Calculated properties

CaMgZn2Al (I-4m2), (100) facet, 12.6 Å slab by LDA (remark: doubtful: it includes the strain energy of another functional's geometry) → surface energy per unit area 1.03 J m-2
CdZn2O3 (Cc), (010) facet, 5.0 Å slab by r²SCAN → surface energy per unit area 1.07 J m-2
WRh2 (Pnma), (010) surface, 6.5 Å film by r²SCAN → surface energy per unit area 2.78 J m-2
CaAuAgIn (F-43m), (110) surface, 4.9 Å film by PET-OMAD-S (machine-learned potential) → surface energy per unit area 0.61 J m-2
BaCuSbSe3 (P21/m), (010) facet, 4.1 Å slab by HISS (remark: doubtful: it includes the strain energy of another functional's geometry) → surface energy per unit area 0.28 J m-2
TiMo (Pmmn), (010) facet, 6.7 Å slab by PBEsol → surface energy per unit area 2.56 J m-2
Sc4Ir2Rh (R-3m), (0001) facet, 7.3 Å slab by r²SCAN → surface energy per unit area 1.19 J m-2
cadmium diarsenide (Pna21), (100) facet, 10.3 Å slab by PBEsol → surface energy per unit area 0.34 J m-2
VHf2TaC4 (R-3m), (11-20) facet, 6.3 Å slab by PET-OMAD-S (machine-learned potential) → surface energy per unit area 3.45 J m-2
HfPd6Zn5 (Cmmm), (010) facet, 18.1 Å slab by r2SCAN+SOC (remark: doubtful: it includes the strain energy of another functional's geometry) → surface energy per unit area 1.53 J m-2
BeHg3S4 (I-42m), (100) facet, 11.2 Å slab by HSE06 → surface energy per unit area 0.52 J m-2
Ni3CuAl2 (Cmmm), (100) facet, 6.9 Å slab by HSE12s (remark: doubtful: it includes the strain energy of another functional's geometry) → surface energy per unit area 2.09 J m-2